Within r2SCAN on HSE06 geometries, a defect pair of Li replacing Zn and Na replacing Zn (LiZn–NaZn) in wurtzite ZnO [No. 186] (charge -1, spin 1/2, about C1 symmetry, nucleus: Zn with 4 O at 1.95 to 1.99 Å, 4.7 Å from the atom with the most spin) is found to have a C_Q(⁶⁷Zn) of -4.78 MHz and a spin density integrated over the atom's Voronoi cell of 0.009 electrons.